First-principles data

Q: What does PBEsol give for Y2PBr2 (P-3m1, no. 164)?
A: The electron-phonon resistivity at 300 K is 27.7 uOhm cm.

Q: What does PBEsol give for K2ThV2O8 (R-3m)?
A: The cell volume per atom is 14.8 Å^3/atom.

Q: What does PBEsol give for ScAl2B4 (Immm, no. 71)?
A: The total magnetic moment per atom is 0.00 μ_B/atom.

Q: What does r2SCAN give for WAl5 (R-3c)?
A: The density ρ is 5.83 g cm⁻³, the energy relative to the most stable decomposition products is 13 meV per atom, the atomisation energy per atom is 4.49 eV atom⁻¹ and the total density of states (TDOS) at E_F is 0.24 per eV per atom.
In experiments on WAl5 (δ, hexagonal, P63), the density is 5.71 g/cm³ (X-ray).